Computed values

tetragonal AlMg2NaSe4 (I-42m, no. 121) by DFT (PBEsol) => calculated lowest direct bandgap 2.426 eV
tetragonal Al2MnFe (P4/mmm, no. 123), neutral Fe vacancy, periodic cell with 32 atoms by DFT (PBEsol) => DOS near EF (about ±0.4 eV) 0.844 states/eV per atom, spin polarization P close to the Fermi level -46.92 %, M_tot per cell 19.47 μ_B, largest local spin magnetic moment μ_spin 2.226 μ_B
Pd6Sb2P (P31m), neutral Pd vacancy (11-fold site), 27-atom cell, from the pure elements by PET-MAD-S 1.6 (machine-learned potential) => defect formation energy 0.58 eV
rhombohedral SnNiO3 (R3c, no. 161) by PBEsol+SOC => largest local spin magnetic moment μ_spin 1.419 μ_B, magnitude of the largest atomic orbital magnetic moment 0.131 μ_B